First-principles data

| Formula | System | Functional | Remark | Hf-O bond length (min) [Å] | Longest Hf–O bond length [Å] | Hf–O bond length to the adsorbate [Å] |
|---|---|---|---|---|---|---|
| hydroxylated monoclinic HfO2(-111) slab carrying 2.3 terminal OH groups, 2.3 bridging OH groups and 2.3 H2O molecules per square nanometer of surface | surface Hf atom (bonded to 6 O, and to O of the adsorbate; 2.0 Å below the adsorbate-free surface's top heavy atom) beside intact adsorbed acetylacetone (enol), coverage = 0.76/nm2 | r2SCAN+rVV10 | at best metastable, as a reacted form is lower | 2.04 | 2.22 | 2.24 |